Computed values

substitutional H on an O site in amorphous indium zinc oxide (In/Zn = 5/1)
functional: DD-PBE0
remark: a learned potential made the glass; not checked against measurements; in r2SCAN it would probably ionise first at some sites
standard deviation over sites of the lowest single-hop barrier, charge +1, from H on metal to a hydroxyl: 0.37 eV

H_O (one H on an O site) in amorphous In-Ga-Zn oxide with In:Ga:Zn = 5:1:6
functional: HSE06 (relaxed in HSE06)
remark: a learned potential made the glass; not checked against measurements; in r2SCAN it would probably ionise first at some sites
standard deviation over sites of the lowest single-hop barrier, charge +1, from H on metal to a hydroxyl: 0.32 eV
lowest single-hop barrier, standard deviation over sites (q = +1, H moves among the metals): 0.43 eV

an O vacancy holding one H in amorphous In-Ga-Zn oxide (In:Ga:Zn = 1:3:2)
functional: HISS
remark: a learned potential made the glass; not checked against measurements
standard deviation over sites of the lowest single-hop barrier, charge +1, from H on metal to a hydroxyl: 0.26 eV
lowest single-hop barrier, standard deviation over sites (q = +1, H moves among the metals): 0.87 eV

H_i defect in amorphous In-Ga oxide, cation ratio In:Ga = 1:5
functional: r2SCAN
remark: a learned potential made the glass; not checked against measurements; in r2SCAN it would probably ionise first at some sites
lowest single-hop barrier, standard deviation over sites (q = -1, H moves among the metals): 0.32 eV